Simulation summary

At the ωB97X-D3(BJ) level, the transition state of the gas-phase ligand exchange RhH(CO)4 + In(CH3)3 → Rh(CH3)(CO)4 + InH(CH3)2 (singlet path) shows a Rh···H separation in the bond undergoing cleavage of 2.77 Å, a Mayer bond order of the breaking Rh–H bond of 0.17, an In···C separation in the bond undergoing cleavage of 2.32 Å, a Mayer bond order of the breaking In–C bond of 0.63, a r(Rh–C) for the bond being formed of 2.82 Å and a MBO(Rh···C) for the bond being formed of 0.27.